{"formula": "CH3N(C)CH2CNCH3 adsorbed on Ni(111)", "xc": "rev-vdW-DF2", "nearest-neighbour C_ads–Ni_surf distance [Å]": 1.84, "nearest-neighbour N_ads–Ni_surf distance [Å]": 1.95, "longest C-N bond length in the adsorbate [Å]": 1.47, "r(C–C) within the adsorbate [Å]": 1.52}
{"formula": "CH3NCHC(CH2)O adsorption on Ni-terminated δ-Ni2Si(100), axes ordered b < a < c", "xc": "rev-vdW-DF2", "nearest-neighbour C_ads–Ni_surf distance [Å]": 2.03, "nearest-neighbour O_ads–Si_surf distance [Å]": 1.74, "nearest-neighbour N_ads–Si_surf distance [Å]": 1.90, "nearest-neighbour N_ads–Ni_surf distance [Å]": 2.00, "maximum C-C bond length within the adsorbate [Å]": 1.48, "r(C–O) within the adsorbate [Å]": 1.39}
{"formula": "CH3CH(CH2)NC(CH2)NC(CH3)CH3 adsorbed on NiSi(111) exposing both Ni and Si atoms", "xc": "rev-vdW-DF2", "remark": "the surface itself rearranges", "nearest-neighbour C_ads–Ni_surf distance [Å]": 2.16, "nearest-neighbour N_ads–Si_surf distance [Å]": 1.81, "nearest-neighbour C_ads–Si_surf distance [Å]": 1.92, "maximum C-C bond length within the adsorbate [Å]": 1.55, "longest C-N bond length in the adsorbate [Å]": 1.50}